First-principles data

When a neutral C interstitial in In2TaNbN4 (P-6m2) (32-atom cell) is calculated with r²SCAN, the largest atomic shift in the host crystal is 0.703 angstrom.

When orthorhombic Ga3N2P (Imm2, no. 44) is calculated with r²SCAN, the average volume per atom is 13.9 Å³/atom.

When WFe3 (Pm-3m) is calculated with LDA (VWN), the electronic density of states near the Fermi level (within about 0.2 eV) is 1.315 states/eV per atom, the average vF is 2.737 10⁵ m/s, the spin polarisation of the electronic states near the Fermi level is -26.06 % and the largest local spin magnetic moment μ_spin is 0.446 μB.

We ran r²SCAN on tetragonal Cd5STe4 (I4/m, no. 87) and found that its average volume per atom is 26.8 Å³/atom.

When Ti8CdCu3 (C2/m) is calculated with r²SCAN, the ρ is 5.928 g/cm3, the mean NN distance is 2.730 angstrom, the lattice parameter a is 8.370 angstrom, the lattice parameter b is 8.350 angstrom, the unit-cell edge length c is 5.880 angstrom and the β (conventional cell) is 110.8 degrees.

We ran MACE-MPA-0 (machine-learned potential) on monoclinic Ca4HfPtO8 (P2/m, no. 10) and found that its average volume per atom is 13.1 Å³/atom.

When a film, in (010) orientation, of SrAg2In5 (about 12 Å thick (on the ordered crystal's own axes), with Tl for the outermost In) is calculated with GGA-PBEsol (remark: doubtful), the electronic density of states near the Fermi level (within about 0.2 eV) is 0.473 states/eV per atom.

We ran r²SCAN on a (001) slab of cubic TaSi (P213, no. 198) (7.5 Å film) and found that its mean NN distance is 2.597 angstrom, its slab thickness between the outermost nuclei is 5.747 angstrom and its closest atom–atom distance is 2.574 angstrom.

When neutral Si on the Cu site (Si(Cu)) in monoclinic Cu2HgSiS2Se2 (C2, no. 5) (32-atom cell) is calculated with HLE17, the calculated widest gap in the density of states around EF is 0.888 eV and the calculated energy gap between occupied and unoccupied states is 0.000 eV.

We ran DFT-LDA on SnGe6S3Te4 (Cm) and found that its calculated energy gap between occupied and unoccupied states is 0.072 eV.

When Fe-site Co (Co(Fe)) (site 3 of 5) in triclinic Fe10O11 (P-1, no. 2) (1 in 20) is calculated with HSE (remark: not the ground state; doubtful: it includes the strain energy of another functional's geometry), the substitutional energy is 0.07 eV.

When Rb4AsI (C2/m) is calculated with r²SCAN, the lattice parameter a is 10.55 angstrom, the lattice parameter b is 6.089 angstrom, the unit-cell edge length c is 10.37 angstrom, the ρ is 2.882 g/cm3, the mean NN distance is 3.488 angstrom and the mean nearest-neighbor distance dNN(Rb) is 3.444 angstrom.

When a (100) slab of tetragonal Fe3Pt (I4/mmm, no. 139) (9.1 Å film) is calculated with GGA-PBEsol, the electronic density of states near the Fermi level (within about 0.2 eV) is 1.110 states/eV per atom, the spin polarisation of the electronic states near the Fermi level is -54.96 % and the largest local spin magnetic moment μ_spin is 2.966 μB.

We ran r²SCAN on a (100) slab of orthorhombic Nb3WMo2 (Cmmm, no. 65) (4.5 Å film) (remark: doubtful: the cells may differ in a second way, such as a distortion that only some of them made, so their differences needn't come from the stated change) and found that its electron work function is 4.38 eV.

When a neutral vacancy on the Mn sublattice (v(Mn)) in cubic V6MnIn (Pm-3, no. 200) (32-atom cell) is calculated with r²SCAN, the electronic density of states near the Fermi level (within about 0.4 eV) is 1.002 states/eV per atom.

We ran PET-OMAD-S (machine-learned potential) on the (10-10) surface of YPt2Al (P63/mmc) (7.5 Å film) and found that its γ_surf is 1.90 J/m^2.